First-principles data

DFT (PBEsol) gives Y2NiMg in P4/mmm a volume of 22.7 Å³ per atom.